Simulation summary

Fe2AlO4 (I-4m2) was studied in HSE, where its theoretical minimum direct band gap equals 0.54 eV.